Relaxed structures from a DFT study of these cases:
- Si on Ga's site with added H near the interface of Al2O3 on GaN(0001)
- Si on Ga's site near the interface of Al2O3 on GaN(0001)

They can include metastable forms and reference structures, such as a clean host or a free molecule. Learned potentials proposed many of the starting structures, and made any amorphous part.

A periodic cell (Al52Ga74H5N75O79Si, charge +2), relaxed in r2SCAN:
286
Lattice="11.4785 0 0 -0.4415 11.47 0 -0.3313 -0.3754 23.6772" pbc="T T T"
N 8.739 2.46 0.13
N 2.526 4.007 0.083
N 10.953 4.786 0.142
N 7.859 5.498 0.055
N 0.797 10.089 0.053
N 0.336 1.691 0.208
N 4.748 6.267 0.192
N 6.963 8.558 0.168
N 3.904 9.364 0.2
N 6.539 0.175 0.253
N 1.685 7.063 0.266
N 10.041 7.834 0.309
N 9.155 10.894 0.3
Ga 5.159 1.486 0.681
Ga 2.16 2.198 0.707
Ga 7.352 3.74 0.685
Ga 2.548 10.63 0.749
Ga 10.474 3.009 0.783
Ga 4.311 4.467 0.758
Ga 1.226 5.243 0.807
Ga 9.573 6.005 0.814
Ga 6.557 6.753 0.783
Ga 3.48 7.576 0.832
Ga 0.341 8.356 0.837
Ga 5.667 9.83 0.836
Ga 10.967 11.339 0.804
Ga 8.3 0.735 0.866
Ga 8.683 9.089 0.898
N 5.184 1.445 2.685
N 2.112 2.205 2.691
N 10.501 2.973 2.742
N 7.395 3.732 2.696
N 4.306 4.493 2.729
N 2.545 10.627 2.723
N 8.289 0.694 2.801
N 1.227 5.269 2.757
N 9.611 6.018 2.773
N 6.531 6.793 2.75
N 3.435 7.57 2.778
N 0.353 8.33 2.779
N 8.724 9.096 2.832
N 5.647 9.861 2.782
N 10.952 11.378 2.755
Ga 3.432 0.939 3.35
Ga 5.639 3.219 3.34
Ga 6.508 0.19 3.377
Ga 0.353 1.699 3.362
Ga 8.723 2.488 3.382
Ga 2.547 3.982 3.362
Ga 10.942 4.751 3.39
Ga 7.838 5.502 3.369
Ga 4.763 6.277 3.36
Ga 1.671 7.048 3.399
Ga 10.06 7.804 3.393
Ga 6.952 8.573 3.413
Ga 3.87 9.364 3.381
Ga 0.798 10.113 3.382
Ga 9.181 10.889 3.409
N 6.521 0.189 5.34
N 3.419 0.932 5.334
N 0.343 1.684 5.341
N 5.638 3.226 5.315
N 2.535 3.991 5.331
N 7.846 5.521 5.333
N 4.757 6.296 5.323
N 0.787 10.104 5.334
N 8.734 2.47 5.353
N 10.941 4.743 5.355
N 1.659 7.052 5.366
N 10.072 7.809 5.364
N 6.958 8.597 5.367
N 3.865 9.367 5.355
N 9.193 10.883 5.382
Ga 4.311 4.507 5.923
Ga 8.288 0.683 5.975
Ga 5.186 1.45 5.955
Ga 2.099 2.212 5.968
Ga 10.503 2.96 5.981
Ga 7.4 3.742 5.961
Ga 1.219 5.266 5.987
Ga 9.613 6.02 5.963
Ga 6.526 6.802 5.954
Ga 3.435 7.569 5.952
Ga 0.349 8.338 5.975
Ga 8.74 9.083 5.968
Ga 5.634 9.885 5.975
Ga 2.529 10.624 5.963
Ga -0.509 11.372 5.974
N 5.154 1.439 7.918
N 2.08 2.214 7.935
N 7.406 3.743 7.927
N 4.303 4.524 7.874
N 9.626 6.028 7.924
N 6.537 6.832 7.909
N 3.428 7.584 7.908
N 8.763 9.074 7.925
N 5.613 9.919 7.942
N 8.316 0.65 7.958
N 10.517 2.924 7.955
N 1.202 5.293 7.969
N 0.386 8.458 7.993
N 2.393 10.581 7.975
N -0.398 11.26 7.996
Ga 5.61 3.244 8.5
Ga 2.562 4.001 8.538
Ga 7.846 5.551 8.549
Ga 4.768 6.307 8.494
Ga 6.964 8.635 8.525
Ga 9.219 10.841 8.539
Ga 6.514 0.232 8.604
Ga 3.384 0.938 8.566
Ga 0.353 1.655 8.628
Ga 8.731 2.448 8.551
Ga 10.905 4.737 8.588
Ga 1.692 7.075 8.586
Ga 10.068 7.792 8.589
Ga 3.857 9.359 8.553
Si 0.802 10.076 8.593
N 5.594 3.283 10.439
N 4.779 6.342 10.42
N 0.839 10.006 10.39
N 3.311 0.93 10.508
N 8.704 2.522 10.484
N 2.592 3.987 10.501
N 7.811 5.599 10.53
N 10.096 7.716 10.534
N 6.99 8.719 10.46
N 3.879 9.393 10.483
N 9.406 10.715 10.471
N 6.386 0.348 10.585
N 0.303 1.618 10.611
N 10.874 4.727 10.562
N 1.712 7.036 10.561
H 9.191 -0.131 10.916
Ga 7.349 3.827 10.996
Ga 1.218 5.223 11.012
Ga 4.356 4.593 11.084
Ga 6.493 6.92 11.084
Ga 3.498 7.609 11.104
Ga 8.787 9.015 11.115
Ga 5.64 9.969 11.111
Ga 4.976 1.587 11.16
Ga 2.064 2.237 11.176
Ga 10.458 2.924 11.166
Ga 0.348 8.215 11.242
Ga 2.558 10.604 11.177
Ga 9.555 6.002 11.303
Ga -0.401 11.252 11.285
Ga 7.798 1.2 11.539
H 8.548 0.361 12.58
O 7.325 2.966 12.73
O 1.115 5.013 12.834
O 6.587 7.408 12.846
O 4.854 4.779 12.928
O 3.91 7.531 12.893
O 9.081 8.931 12.928
O 5.325 10.049 12.908
O 4.607 1.97 12.957
O 1.795 2.419 12.996
O -0.196 10.636 13.036
O 2.537 10.779 13.041
O 10.392 2.993 13.091
O 9.027 6.097 13.145
O 0.237 7.817 13.13
Al 8.141 7.652 13.7
Al 5.539 3.255 13.782
Al 0.53 3.575 13.803
Al 5.309 8.434 13.837
Al 8.74 2.881 13.927
Al 4.087 6.089 13.912
Al 0.877 6.364 13.944
Al 4.108 10.937 13.985
Al 10.579 9.149 14.089
Al 1.141 11.059 14.309
Al 2.9 2.321 14.411
O 8.684 1.289 14.717
O 2.48 6.175 14.734
O -0.24 5.214 14.845
Al 9.383 5.741 14.941
O 6.975 8.641 14.859
O 5.574 0.527 14.973
O 4.136 3.539 14.995
O 4.264 9.46 14.997
O 3.124 0.648 15.128
O 6.719 2.997 15.143
O 5.097 6.888 15.079
O 9.654 7.626 15.093
O 0.466 0.719 15.188
O 8.97 4.038 15.163
O 0.701 9.532 15.207
O 9.459 10.248 15.198
O 1.434 3.076 15.305
Al 10.191 0.498 15.38
Al 7.07 1.164 15.585
O 7.544 5.969 15.658
Al 7.982 9.652 15.943
Al 6.514 7.344 16.151
Al 7.453 4.246 16.278
Al 4.548 0.855 16.502
Al 2.49 6.527 16.471
Al 0.681 2.011 16.628
O 7.271 11.102 16.558
Al 4.308 3.949 16.724
Al -0.086 5.158 16.66
Al 4.107 9.195 16.692
O 10.355 1.556 16.776
O 0.768 6.682 16.769
O 2.659 8.227 16.838
O 9.769 5.836 16.941
Al 0.961 8.94 16.87
Al 9.604 7.615 17.057
O 7.968 8.286 17.083
O 6.198 1.479 17.18
O 3.82 2.343 17.279
O 5.904 4.509 17.335
O 3.189 5.203 17.391
O 5.354 8.079 17.37
O 10.735 8.919 17.432
O 0.148 3.64 17.486
O 4.024 10.79 17.477
O 8.51 3.84 17.748
Al 9.532 2.46 18.017
Al 7.148 0.374 18.081
O 1.533 1.393 18.109
O 1.536 9.811 18.445
O 8.512 1.18 18.741
Al 9.062 5.362 18.704
Al 3.302 2.307 18.976
O 9.678 7.201 18.992
Al 5.074 7.685 19.081
Al 10.288 9.35 19.111
Al 1.553 -0.042 19.175
Al 5.886 4.632 19.178
O 5.923 10.814 19.27
O -0.62 11.055 19.292
Al 0.33 3.493 19.371
O 2.159 3.674 19.378
O 10.715 4.971 19.428
Al 2.921 5.329 19.386
O 4.643 6.008 19.389
O 1.65 6.643 19.426
O 3.747 8.824 19.433
O 8.694 10.135 19.377
Al 4.112 10.66 19.393
O 10.571 2.228 19.458
O 3.395 0.59 19.606
Al 9.879 0.528 19.694
O 4.821 3.259 19.662
O 7.526 5.198 19.698
Al 1.936 8.449 19.652
Al -0.218 6.675 19.837
Al 7.125 9.697 19.885
O 6.5 8.106 19.953
O 0.095 8.506 20.084
O 1.584 -0.297 21.134
O 0.531 3.633 21.31
O 3.04 5.154 21.309
O 3.981 10.621 21.344
O 9.337 0.647 21.422
O 6.734 2.083 21.355
O 5.797 4.773 21.543
O 2.033 8.635 21.476
O 3.409 2.286 21.555
Al 5.241 2.939 21.554
O 8.96 3.86 21.589
O 10.768 6.315 21.568
Al 3.159 0.455 21.683
Al 7.594 5.131 21.652
O 8.015 6.919 21.736
O 7.246 9.765 21.655
O 4.828 7.638 21.752
O 10.03 9.267 21.767
Al 0.474 9.589 21.778
Al 8.345 2.138 21.918
Al 2.234 3.647 21.86
Al 10.605 4.516 21.936
Al 6.629 8.074 21.901
Al 4.475 5.896 22.008
Al 3.658 8.998 22.019
Al 9.62 7.53 22.159
Al 8.77 10.488 22.154
H 6.246 -0.23 22.908
H -0.018 1.297 22.863
H 1.358 6.715 22.922
N 3.091 0.514 23.663
N 5.261 2.866 23.666

A periodic cell (Al52Ga74H5N75O79Si, charge +2), relaxed in HSE06:
286
Lattice="11.4785 0 0 -0.4415 11.47 0 -0.3313 -0.3754 23.6772" pbc="T T T"
N 8.741 2.46 0.137
N 2.526 4.007 0.084
N 10.954 4.786 0.144
N 7.859 5.5 0.06
N 0.797 10.091 0.058
N 0.337 1.692 0.216
N 4.747 6.27 0.194
N 6.962 8.56 0.17
N 3.903 9.365 0.199
N 6.539 0.176 0.259
N 1.684 7.064 0.272
N 10.042 7.834 0.309
N 9.156 10.895 0.298
Ga 5.159 1.487 0.684
Ga 2.16 2.199 0.71
Ga 7.352 3.742 0.686
Ga 2.549 10.631 0.749
Ga 10.475 3.011 0.788
Ga 4.31 4.47 0.759
Ga 1.227 5.244 0.808
Ga 9.574 6.006 0.813
Ga 6.557 6.755 0.783
Ga 3.479 7.579 0.834
Ga 0.34 8.357 0.839
Ga 5.666 9.832 0.838
Ga 10.966 11.341 0.807
Ga 8.301 0.733 0.868
Ga 8.684 9.09 0.896
N 5.184 1.447 2.688
N 2.113 2.206 2.694
N 10.501 2.975 2.746
N 7.395 3.733 2.698
N 4.306 4.495 2.73
N 2.545 10.629 2.724
N 8.29 0.695 2.803
N 1.228 5.27 2.76
N 9.612 6.02 2.773
N 6.531 6.794 2.751
N 3.436 7.572 2.78
N 0.353 8.332 2.781
N 8.724 9.097 2.831
N 5.646 9.862 2.783
N 10.952 11.379 2.757
Ga 5.639 3.221 3.341
Ga 6.508 0.192 3.378
Ga 3.432 0.941 3.351
Ga 0.353 1.7 3.364
Ga 8.724 2.49 3.383
Ga 2.548 3.984 3.364
Ga 10.942 4.753 3.391
Ga 7.839 5.504 3.368
Ga 4.763 6.279 3.361
Ga 1.672 7.049 3.4
Ga 10.06 7.806 3.393
Ga 6.953 8.575 3.412
Ga 3.87 9.365 3.383
Ga 0.798 10.115 3.383
Ga 9.181 10.889 3.41
N 6.522 0.191 5.341
N 3.419 0.933 5.336
N 0.345 1.685 5.343
N 5.638 3.228 5.316
N 2.535 3.993 5.332
N 7.847 5.524 5.333
N 4.758 6.298 5.324
N 0.788 10.106 5.335
N 8.735 2.471 5.354
N 10.943 4.746 5.356
N 1.66 7.055 5.367
N 10.073 7.811 5.364
N 6.96 8.6 5.367
N 3.865 9.37 5.356
N 9.195 10.884 5.383
Ga 4.311 4.509 5.924
Ga 8.289 0.684 5.974
Ga 5.187 1.452 5.955
Ga 2.1 2.215 5.968
Ga 10.505 2.962 5.98
Ga 7.401 3.745 5.959
Ga 1.22 5.268 5.987
Ga 9.614 6.022 5.963
Ga 6.527 6.804 5.953
Ga 3.436 7.571 5.953
Ga 0.35 8.341 5.974
Ga 8.741 9.085 5.968
Ga 5.635 9.887 5.974
Ga 2.529 10.626 5.963
Ga -0.508 11.373 5.975
N 5.155 1.442 7.919
N 2.081 2.217 7.935
N 7.407 3.747 7.925
N 4.303 4.527 7.875
N 9.628 6.031 7.923
N 6.538 6.834 7.908
N 3.429 7.586 7.909
N 8.764 9.077 7.925
N 5.614 9.921 7.941
N 8.318 0.652 7.957
N 10.521 2.926 7.954
N 1.204 5.296 7.969
N 0.387 8.461 7.992
N 2.394 10.583 7.975
N -0.396 11.262 7.998
Ga 8.733 2.451 8.545
Ga 5.611 3.247 8.497
Ga 2.562 4.003 8.539
Ga 7.847 5.555 8.545
Ga 4.77 6.308 8.494
Ga 6.965 8.637 8.523
Ga 9.22 10.843 8.541
Ga 6.516 0.234 8.603
Ga 3.384 0.941 8.566
Ga 0.356 1.658 8.629
Ga 10.906 4.74 8.586
Ga 1.694 7.078 8.586
Ga 10.07 7.796 8.586
Ga 3.858 9.361 8.552
Si 0.804 10.078 8.592
N 5.596 3.287 10.435
N 4.782 6.342 10.421
N 0.844 10.005 10.389
N 3.312 0.934 10.506
N 8.707 2.531 10.475
N 2.593 3.991 10.502
N 7.812 5.602 10.527
N 10.098 7.717 10.531
N 6.992 8.723 10.459
N 3.881 9.395 10.481
N 9.409 10.715 10.471
N 6.39 0.351 10.583
N 0.306 1.62 10.613
N 10.876 4.731 10.56
N 1.715 7.037 10.56
H 9.199 -0.14 10.931
Ga 7.351 3.83 10.988
Ga 1.218 5.225 11.013
Ga 4.357 4.594 11.087
Ga 6.496 6.925 11.081
Ga 3.501 7.611 11.099
Ga 8.791 9.015 11.111
Ga 5.641 9.973 11.111
Ga 4.98 1.589 11.152
Ga 2.066 2.24 11.18
Ga 10.458 2.928 11.163
Ga 0.35 8.214 11.24
Ga 2.562 10.609 11.175
Ga 9.555 6.005 11.299
Ga -0.398 11.251 11.278
Ga 7.797 1.217 11.534
H 8.574 0.37 12.555
O 7.334 2.959 12.718
O 1.106 5.017 12.835
O 6.591 7.414 12.842
O 4.622 1.961 12.945
O 4.837 4.771 12.938
O 3.916 7.531 12.887
O 9.086 8.93 12.924
O 5.32 10.048 12.907
O 1.8 2.43 13.001
O -0.191 10.634 13.032
O 2.536 10.782 13.042
O 10.391 2.994 13.087
O 9.027 6.105 13.142
O 0.24 7.815 13.129
Al 8.144 7.655 13.697
Al 5.522 3.244 13.787
Al 0.525 3.578 13.801
Al 5.311 8.435 13.834
Al 8.735 2.88 13.923
Al 4.088 6.099 13.91
Al 0.873 6.363 13.947
Al 4.105 10.934 13.985
Al 10.581 9.149 14.085
Al 1.137 11.054 14.308
Al 2.878 2.316 14.432
O 8.684 1.289 14.712
O 2.481 6.177 14.731
O -0.245 5.213 14.842
Al 9.376 5.745 14.94
O 6.98 8.641 14.854
O 5.567 0.525 14.973
O 4.13 3.515 15.007
O 4.266 9.46 14.997
O 3.118 0.646 15.132
O 6.719 2.995 15.134
O 5.101 6.896 15.072
O 9.648 7.626 15.092
O 0.463 0.715 15.187
O 8.96 4.044 15.153
O 0.696 9.53 15.208
O 9.463 10.248 15.192
O 1.416 3.072 15.309
Al 10.189 0.497 15.375
Al 7.068 1.16 15.577
O 7.539 5.969 15.667
Al 7.99 9.647 15.934
Al 6.516 7.35 16.145
Al 7.453 4.244 16.276
Al 4.55 0.849 16.502
Al 2.486 6.518 16.472
O 7.277 11.099 16.544
Al 0.673 2.003 16.632
Al 4.31 3.936 16.733
Al -0.094 5.149 16.656
Al 4.103 9.187 16.69
O 10.353 1.55 16.772
O 0.769 6.664 16.768
O 2.652 8.222 16.833
O 9.766 5.832 16.934
Al 0.958 8.939 16.869
Al 9.599 7.608 17.06
O 7.968 8.289 17.078
O 6.203 1.467 17.171
O 3.826 2.332 17.293
O 5.905 4.494 17.34
O 3.195 5.198 17.39
O 5.35 8.073 17.369
O 10.734 8.909 17.435
O 0.135 3.633 17.488
O 4.024 10.783 17.476
O 8.514 3.837 17.744
Al 9.538 2.458 18.013
Al 7.155 0.362 18.068
O 1.525 1.392 18.114
O 1.528 9.806 18.445
O 8.518 1.172 18.73
Al 9.063 5.353 18.704
Al 3.306 2.308 18.989
O 9.675 7.184 18.984
Al 5.071 7.686 19.081
Al 10.297 9.356 19.11
Al 1.553 -0.044 19.177
Al 5.886 4.631 19.181
O 5.927 10.81 19.262
O -0.62 11.057 19.298
Al 0.328 3.488 19.37
O 2.158 3.673 19.38
O 10.716 4.965 19.427
Al 2.923 5.327 19.388
O 4.644 6.009 19.388
O 1.649 6.642 19.429
O 3.742 8.823 19.431
O 8.699 10.13 19.388
Al 4.111 10.656 19.389
O 10.566 2.227 19.459
O 3.392 0.586 19.604
Al 9.876 0.528 19.695
O 4.819 3.264 19.67
O 7.528 5.188 19.7
Al 1.93 8.447 19.653
Al -0.223 6.67 19.832
Al 7.126 9.697 19.889
O 6.491 8.113 19.958
O 0.088 8.498 20.083
O 1.585 -0.3 21.134
O 0.532 3.636 21.31
O 3.045 5.151 21.309
O 3.978 10.619 21.339
O 9.33 0.647 21.422
O 6.735 2.099 21.366
O 5.798 4.777 21.547
O 2.028 8.636 21.474
O 3.408 2.283 21.552
Al 5.241 2.946 21.563
O 8.961 3.861 21.599
O 10.76 6.312 21.564
Al 3.158 0.451 21.683
Al 7.595 5.13 21.656
O 8.011 6.919 21.738
O 7.25 9.762 21.657
O 4.825 7.639 21.754
O 10.035 9.266 21.772
Al 0.475 9.591 21.782
Al 8.344 2.142 21.927
Al 2.236 3.646 21.859
Al 10.605 4.516 21.937
Al 6.627 8.074 21.903
Al 4.476 5.896 22.011
Al 3.654 8.998 22.016
Al 9.618 7.529 22.158
Al 8.772 10.486 22.152
H 6.247 -0.23 22.917
H -0.019 1.299 22.874
H 1.356 6.717 22.931
N 3.092 0.516 23.666
N 5.259 2.868 23.672

A periodic cell (Al52Ga74H5N75O79Si, charge +1, net moment 1 μB), relaxed in HSE06:
286
Lattice="11.4785 0 0 -0.4415 11.47 0 -0.3313 -0.3754 23.6772" pbc="T T T"
N 7.857 5.505 0.047
N 0.793 10.09 0.031
N 8.729 2.468 0.093
N 2.525 4.017 0.073
N 10.953 4.801 0.117
N 6.951 8.556 0.148
N 6.523 0.173 0.226
N 0.334 1.699 0.18
N 4.743 6.272 0.178
N 3.904 9.364 0.184
N 1.687 7.063 0.253
N 10.042 7.833 0.275
N 9.147 10.893 0.274
Ga 5.154 1.49 0.672
Ga 2.167 2.204 0.672
Ga 10.461 3.026 0.736
Ga 7.348 3.746 0.668
Ga 2.551 10.634 0.718
Ga 8.282 0.744 0.814
Ga 4.308 4.475 0.751
Ga 1.222 5.247 0.8
Ga 9.573 6.011 0.798
Ga 6.55 6.755 0.772
Ga 3.477 7.579 0.825
Ga 0.337 8.351 0.808
Ga 5.662 9.831 0.827
Ga 10.962 11.345 0.766
Ga 8.677 9.075 0.855
N 2.134 2.217 2.64
N 8.263 0.715 2.739
N 5.177 1.45 2.672
N 10.481 3.001 2.682
N 7.39 3.739 2.677
N 4.305 4.5 2.72
N 6.524 6.792 2.738
N 0.346 8.321 2.745
N 2.553 10.635 2.685
N 10.947 11.388 2.72
N 1.225 5.271 2.751
N 9.609 6.027 2.758
N 3.43 7.574 2.771
N 8.713 9.074 2.777
N 5.643 9.861 2.772
Ga 3.425 0.942 3.337
Ga 0.359 1.751 3.254
Ga 5.637 3.223 3.331
Ga 0.812 10.101 3.316
Ga 9.132 10.881 3.294
Ga 6.501 0.196 3.364
Ga 8.722 2.493 3.353
Ga 2.549 3.985 3.358
Ga 10.935 4.759 3.384
Ga 7.838 5.506 3.358
Ga 4.759 6.28 3.359
Ga 1.664 7.052 3.4
Ga 10.057 7.812 3.385
Ga 6.951 8.571 3.402
Ga 3.863 9.369 3.379
N 0.363 1.782 5.19
N 9.109 10.868 5.227
N 6.513 0.19 5.323
N 3.407 0.929 5.324
N 8.745 2.47 5.322
N 5.642 3.224 5.302
N 2.541 3.993 5.327
N 10.937 4.758 5.348
N 7.853 5.521 5.319
N 4.755 6.297 5.319
N 0.795 10.097 5.255
N 1.648 7.064 5.369
N 10.072 7.827 5.359
N 6.961 8.591 5.354
N 3.846 9.374 5.351
Ga 11.347 -0.033 5.615
Ga 8.295 0.681 5.948
Ga 5.178 1.447 5.948
Ga 7.412 3.737 5.947
Ga 4.316 4.503 5.925
Ga 6.531 6.796 5.948
Ga 2.087 2.208 5.96
Ga 10.515 2.96 5.967
Ga 1.22 5.268 5.986
Ga 9.614 6.035 5.966
Ga 3.431 7.57 5.954
Ga 0.345 8.37 5.984
Ga 8.742 9.111 5.959
Ga 5.629 9.877 5.954
Ga 2.497 10.629 5.974
H -0.377 11.318 7.407
N 8.334 0.646 7.919
N 5.159 1.423 7.903
N 2.087 2.195 7.94
N 7.432 3.729 7.903
N 4.32 4.504 7.873
N 9.638 6.043 7.926
N 6.553 6.81 7.896
N 3.434 7.568 7.909
N 8.776 9.105 7.926
N 5.615 9.882 7.909
N 10.552 2.917 7.95
N 1.217 5.281 7.968
N 0.401 8.47 8.028
N 2.384 10.568 8.013
Ga 8.756 2.442 8.549
Ga 5.642 3.224 8.501
Ga 2.58 3.985 8.547
Ga 4.784 6.289 8.493
Ga 6.976 8.611 8.514
N -0.372 11.243 8.467
Ga 6.523 0.196 8.556
Ga 3.404 0.932 8.607
Ga 10.913 4.742 8.589
Ga 7.859 5.527 8.559
Ga 1.7 7.057 8.598
Ga 10.069 7.812 8.611
Ga 3.867 9.343 8.556
Ga 0.391 1.712 8.75
Ga 9.164 10.847 8.682
Si 0.86 10.022 8.759
N 5.645 3.251 10.424
N 4.796 6.313 10.414
N 7.003 8.661 10.446
N 6.499 0.241 10.498
N 8.755 2.45 10.485
N 2.612 3.968 10.51
N 7.83 5.532 10.519
N 3.872 9.366 10.487
N 0.862 9.973 10.528
N 3.403 0.922 10.553
N 10.883 4.74 10.562
N 1.714 7.015 10.571
N 10.085 7.759 10.556
N 9.201 10.88 10.61
N 0.364 1.655 10.713
Ga 1.234 5.2 11.02
Ga 7.403 3.718 11.053
Ga 4.393 4.55 11.077
Ga 6.526 6.864 11.076
Ga 3.511 7.574 11.098
Ga 8.77 9.094 11.139
Ga 5.654 9.916 11.069
Ga 8.268 0.685 11.213
Ga 5.169 1.519 11.163
Ga 10.472 2.939 11.191
Ga 2.59 10.61 11.235
Ga 2.153 2.223 11.261
Ga 9.542 6.015 11.289
Ga 0.354 8.195 11.288
Ga -0.499 11.269 11.309
H 8.252 0.673 12.749
O 1.095 5.023 12.847
O 6.606 7.39 12.833
O 4.831 1.92 12.928
O 7.323 3.383 12.873
O 4.768 4.765 12.922
O 3.901 7.503 12.892
O 9.094 8.942 12.948
O 5.344 9.992 12.878
O 1.858 2.471 13.084
O 10.39 3.009 13.109
O 9.051 6.127 13.144
O -0.197 10.668 13.066
O 2.574 10.828 13.1
O 0.249 7.838 13.174
Al 5.607 3.294 13.748
Al 8.154 7.657 13.689
Al 0.506 3.593 13.82
Al 5.314 8.379 13.816
Al 8.709 2.907 13.91
Al 4.047 6.066 13.923
Al 4.185 10.89 13.949
Al 0.851 6.364 13.962
Al 10.585 9.189 14.094
Al 1.143 11.133 14.323
Al 2.829 2.401 14.582
O 8.66 1.33 14.763
O -0.277 5.219 14.84
O 2.448 6.187 14.762
Al 9.352 5.734 14.933
O 6.98 8.62 14.856
O 5.535 0.475 15.018
O 4.133 3.573 15.008
O 4.27 9.419 14.978
O 5.102 6.862 15.057
O 9.663 7.62 15.113
O 3.04 0.734 15.229
O 0.416 0.78 15.166
O 6.675 2.975 15.218
O 8.981 4.021 15.199
O 0.709 9.618 15.237
O 9.453 10.248 15.213
Al 10.146 0.503 15.382
O 1.35 3.143 15.389
Al 7.029 1.17 15.596
O 7.54 5.949 15.657
Al 7.974 9.64 15.943
Al 6.513 7.325 16.132
Al 7.469 4.225 16.296
Al 4.508 0.836 16.51
Al 2.434 6.489 16.512
Al -0.151 5.065 16.648
O 7.265 11.093 16.555
Al 0.622 1.969 16.653
Al 4.352 3.953 16.737
Al 4.078 9.157 16.667
O 10.336 1.441 16.849
O 2.595 8.216 16.838
O 0.754 6.506 16.878
Al 0.978 9.081 16.894
O 9.738 5.823 16.964
Al 9.622 7.606 17.037
O 7.976 8.275 17.082
O 6.155 1.435 17.205
O 3.816 2.359 17.287
O 5.928 4.519 17.368
O 3.233 5.206 17.414
O 5.333 8.052 17.352
O 10.768 8.9 17.441
O -0.014 3.555 17.522
O 3.982 10.751 17.464
O 8.509 3.823 17.78
Al 9.568 2.465 18.032
Al 7.154 0.364 18.077
O 1.511 1.394 18.128
O 1.552 9.849 18.471
Al 9.06 5.357 18.706
O 8.5 1.188 18.752
Al 3.294 2.322 18.977
O 9.697 7.216 19
Al 5.069 7.681 19.068
Al 10.275 9.315 19.12
Al 1.533 -0.026 19.208
Al 5.89 4.644 19.197
O 5.91 10.796 19.249
O -0.631 11.027 19.312
Al 0.307 3.472 19.396
O 2.13 3.68 19.359
Al 2.931 5.321 19.378
O 4.647 6.015 19.414
O 3.744 8.815 19.423
O 8.683 10.123 19.367
Al 4.094 10.652 19.361
O 10.561 2.201 19.51
O 10.706 4.962 19.456
O 1.671 6.645 19.451
O 3.396 0.603 19.603
Al 9.86 0.506 19.681
O 4.798 3.287 19.668
O 7.53 5.207 19.708
Al 1.941 8.447 19.651
Al -0.197 6.669 19.815
O 6.491 8.101 19.942
Al 7.112 9.69 19.869
O 0.111 8.504 20.08
O 1.583 -0.284 21.132
O 6.722 2.107 21.339
O 0.533 3.631 21.315
O 3.045 5.144 21.302
O 3.977 10.62 21.321
O 9.31 0.635 21.409
O 3.401 2.291 21.546
O 5.799 4.78 21.54
O 2.036 8.65 21.469
Al 5.231 2.954 21.552
O 8.958 3.867 21.583
O 10.78 6.326 21.552
O 7.237 9.757 21.638
Al 3.167 0.458 21.662
Al 7.595 5.134 21.651
O 8.012 6.923 21.727
O 4.823 7.642 21.743
O 10.025 9.267 21.738
Al 0.475 9.592 21.757
Al 8.336 2.144 21.885
Al 2.234 3.652 21.857
Al 10.603 4.531 21.909
Al 6.623 8.069 21.886
Al 4.473 5.9 21.991
Al 3.661 9.003 22.004
Al 9.622 7.529 22.127
Al 8.759 10.479 22.129
H -0.017 1.306 22.838
H 6.21 -0.241 22.884
H 1.364 6.708 22.912
N 3.094 0.517 23.637
N 5.253 2.871 23.658
